With r²SCAN ΔSCF, we obtain for the Y-Y pair (Y_Ge–Y_Ge) in α-quartz GeO₂ (No. 152) (charge 0, atom: Y with 7 O at 2.10 to 3.02 Å, part of the defect) (remark: such values missed their lab check, which had only other elements) an Y 3d BE shift referenced to the yttrium-on-germanium defect with charge -1 of 2.03 eV, an initial-state Y 3d binding-energy shift with respect to the Y_Ge defect with charge -1 of 2.14 eV and a final-state relaxation contribution to the Y 3d BE shift (reference: Y on the Ge sublattice at charge -1) of -0.11 eV. Calculations on interstitial C in Ni2Al3 (P-3m1) (under 1 bar each of CH4 and H2, if no compound forms) with PBEsol on rescaled r²SCAN geometries (remark: not checked against measurements) yield a log₁₀ ceq (dissolved C atoms per host atom, T = 100 °C) of -45.4, a log₁₀ ceq (dissolved C atoms per host atom, T = 400 °C) of -22.6 and a log₁₀ ceq (dissolved C atoms per host atom, T = 800 °C) of -11.7. With HSE06, we obtain for a Ga dangling bond (backed by two As and one O) with added SH near the interface of Al2O3 on cation-terminated In0.5Ga0.5As(001) (0.3 Å into the In0.5Ga0.5As from interface 2, the lower cation-terminated (001) face of In0.5Ga0.5As against Al2O3) (remark: one site in one model; the passivant also bonds to other atoms) a total spin moment in charge state -2 of 0.00 μB. Calculations on gaseous PdCp2 (name: bis(cyclopentadienyl)palladium) with ωB97M-V//ωB97X-D3(BJ) (remark: a ground state's spin is unsure) yield a singlet–triplet splitting ΔEST (singlet minus triplet, no ZPE) of 0.07 eV. With r²SCAN on r²SCAN+rVV10 geometries, we obtain for a freestanding (100)-oriented HfO₂ thin film 6 cation layers thick, cut from the ferroelectric orthorhombic Pca2_1 phase (P ∥ c, bare 1×2 slab cell, 1 La-for-Hf and 1 F-for-O substitutions per 51 Å², dopants in the cation layer just below the surface) (remark: the same calculation in r2SCAN+rVV10 missed its lab check) a dopant segregation energy (mid-film reference, negative when segregation is favored) of -0.290 eV per La. Calculations on the elementary step CF₃CHO* → CF₃CO* + H* on I-covered Ir(111) with 2.9 preadsorbed I atoms per nm² (A = 1.03 nm²) with harmonic transition-state theory on RPBE//rev-vdW-DF2 (remark: any barrier to entering the layer is left out; only an estimate, as no saddle converged) yield a log₁₀ of the reaction probability per gas-surface collision at 300 °C, without blocking by the layer of -5.6. With binary-encounter-Bethe (BEB) theory on G0W0 levels//ωB97X-D3(BJ), we obtain for gaseous TaMe2 (name: dimethyltantalum) (remark: not checked against measurements) an electron-impact total ionization cross section (TICS) at 8 eV of 0.668 Å², an electron-impact total ionization cross section (TICS) at 10 eV of 1.76 Å², an electron-impact total ionization cross section (TICS) at 12 eV of 3.02 Å², an electron-impact total ionization cross section (TICS) at 15 eV of 4.91 Å², an electron-impact total ionization cross section (TICS) at 20 eV of 8.03 Å² and an electron-impact total ionization cross section (TICS) at 30 eV of 11.7 Å². Calculations on an O atom (neighbours Ga at 1.90 Å (which has 4 O), Ga at 1.97 Å (4 O), Zn at 2.09 Å (4 O), In at 2.36 Å (5 O)) in low-density amorphous InGaZnO₄ (5.53 g/cm³) (quenched structure 8, no defects, broadening of 1 eV, energy axis shifted so the ZnO peak matches experiment) with LAK with a full core hole on r²SCAN geometries (remark: not checked against measurements; a learned potential made the glass) yield a cross section at the 1st of 3 maxima in the O K-edge NEXAFS spectrum of 1.55 Mb, a σ_abs at O K-edge peak 2 of 3 of 0.83 Mb and a photoabsorption cross-section σ at the 3rd of 3 O K-edge peaks of 0.50 Mb.